RPBE ΔSCF on r²SCAN+rVV10 geometries predicts that a surface W atom (bonded to 10 W, and to C of the adsorbate; level with the adsorbate-free surface's top heavy atom; one of 2 alike) beside reacted GaMe3 (split into CH3Ga (on W) and 2 × CH3 (on W)) on W(110) (clean surface) (adsorbate coverage of 0.88 per nm²) (remark: its lab check passed, but had no case like this; other products may be lower) has a core-level W 4f7/2 binding energy (from the Fermi level, calibrated to one measured line) of 31.21 eV and a core-level W 4f7/2 binding-energy shift (relative to the substrate's own line) of -0.18 eV.